NbRu$_{3}$Si$_{2}$ in No. 123, nickel incorporated on the ruthenium sublattice (Ni$_{Ru}$) (13-fold site), on 1 of 12 sublattice sites; PBEsol; density of states within about 0.4 eV of the Fermi level 0.521 states/eV per atom
Ta$_{4}$Nb$_{2}$Si$_{2}$C$_{7}$P in No. 6, two solute atoms near each other; PBEsol (remark: doubtful: the cells may differ in a second way, such as a distortion that only some of them made, so their differences needn't come from the stated change); interaction energy of the pair (negative for attraction) -4.003 eV
Ga$_{8}$As$_{5}$Sb$_{3}$ in No. 81; r2SCAN-L; calculated widest gap near the Fermi level 0.415 eV; calculated gap between filled and empty levels 0.415 eV
Nb$_{5}$Ge in No. 65; SevenNet-l3i5 (machine-learned potential) (remark: doubtful: it relaxed to a cell whose proportions differ from the given one's by over 8%); lowest optical phonon at the zone centre (negative if imaginary) 65.85 cm⁻¹
BaMgPt$_{2}$Al (100) in No. 119, slab thickness = 6.4 Å; PBEsol; surface energy 1.03 J/m²
SmTl in No. 221, neutral thallium vacancy (V$_{Tl}$), in the samarium-rich limit, using a cell of 32 atoms; PBEsol; defect formation energy 0.44 eV
NbW$_{3}$Ni$_{4}$Ge$_{4}$ in No. 6; HSE06; energy of formation -0.19 eV per atom
NiPtO$_{3}$ in No. 148, sulfur incorporated on the oxygen sublattice (S$_{O}$), on 1 of 24 sublattice sites; HSE06 (remark: not the ground state); calculated widest gap near the Fermi level 2.798 eV; calculated gap between filled and empty levels 2.798 eV; net spin moment of the cell 16 μB; largest spin moment on one atom 1.737 μB
Cs$_{2}$KCdF$_{6}$ in No. 12, neutral cadmium self-interstitial (Cd$_{i}$), 30-atom host supercell, chemical potentials taken from the elemental phases; PBEsol; defect formation energy -3.72 eV
ScW (101) in No. 129, slab thickness = 11.8 Å; r2SCAN+SOC; work function 3.92 eV
6H-ZnS, germanium incorporated on the zinc sublattice (Ge$_{Zn}$) (site 2 of 3), on 1 of 18 sublattice sites; HSE06; lattice constant a 3.856 Å; lattice constant c 18.97 Å; mean distance from the doped site to its 4 nearest neighbours 2.581 Å; change in volume per atom 1.957 %
Cd3ZnSe2Te2 in R3m, neutral Se vacancy (site 1 of 2), 32-atom cell; DD-r2SCANH; calculated widest gap near the Fermi level 1.312 eV; calculated gap between filled and empty levels 1.312 eV
IrSiTe (100) in No. 14, slab thickness = 17.3 Å; HSE06; electron affinity 4.56 eV
TiSi$_{7}$C$_{8}$ in No. 156, nitrogen incorporated on the carbon sublattice (N$_{C}$) (site 4 of 8), doped with 4.17% nitrogen; r2SCAN (remark: doubtful); net spin moment of the cell 0.999 μB; largest spin moment on one atom 0.205 μB
Na2Cu2CrTe4 in C2/m; MACE-MPA-0 (machine-learned potential); lowest optical phonon at the zone centre (negative if imaginary) 39.65 cm⁻¹
Ti$_{2}$ZnN MAX phase, arsenic incorporated on the nitrogen sublattice (As$_{N}$), on 1 of 8 sublattice sites; r2SCAN; lattice constant a 3.063 Å; lattice constant c 13.41 Å; mean distance from the doped site to its 6 nearest neighbours 2.322 Å; change in volume per atom 4.732 %